formula; symmetry; case; method; result
BiGaSe2Te; R3m; at 8 GPa; r2SCAN+D3(BJ); "lattice constant a 3.861 Å; lattice constant c 54.25 Å; density 8.025 g/cm³; mean distance to the nearest neighbour 2.741 Å; mean distance from the Bi site to its 6 nearest neighbours 2.911 Å"
Ag-Cu-Al compound AgCu2Al4; #166; external pressure of 6 GPa; DFT-r2SCAN; calculated band gap 0.00 eV
YMnSb2 (yttrium manganese antimonide); #129; -; DFT-PBEsol; "lattice constant a 4.234 Å; lattice constant c 9.995 Å; density 7.180 g/cm³; mean distance to the nearest neighbour 2.869 Å"
Rb2KNaCu2P2; Pm; -; DFT-HSE06; mean distance from the P site to its 2 nearest neighbours 2.247 Å
ZrTaV2GeSi; #6; -; DFT-r2SCAN; density of states within about 0.4 eV of the Fermi level 0.447 states/eV per atom
Zr2SiGeO8; #119; -; TPSS; energy of formation -2.88 eV per atom
In6PSb5; Pmmm; -; DFT-PBEsol; density of states within about 0.4 eV of the Fermi level 0.522 states/eV per atom
Nb5Sn3C (niobium tin carbide); #193; -; DFT-r2SCAN; "density 8.677 g/cm³; mean distance to the nearest neighbour 2.562 Å; lattice constant a 8.089 Å; lattice constant c 5.624 Å; mean distance from the Sn site to its 11 nearest neighbours 2.989 Å"